Simulation summary

compound, symmetry, method, remark, net magnetic moment μ [μB/atom]
Ag2MnGeTe4, I-4, r²SCAN, -, 0.00
Cr3Ir7, #11, r²SCAN, -, 0.00
cubic perovskite rubidium tantalate, -, r²SCAN, -, 0.00
ZrSnF6, #225, HSEsol, -, 0.00
BaNbMo2Te3, #11, r²SCAN, -, 0.00
scandium aluminate (ScAlO3), #221, r²SCAN, -, 0.00
ZrNbNi6, P4/mmm, r²SCAN, -, 0.11
Eu3CdO, #221, r²SCAN, -, 4.48
silver permanganate (AgMnO4), #14, r²SCAN, -, 0.00
Ba3In2Sb4, Pnnm, r2SCAN+rVV10, -, 0.00
CaNdIn, #194, r²SCAN, 4f moments left out, 0.00
columbite-type calcium metaniobate, -, r²SCAN, -, 0.00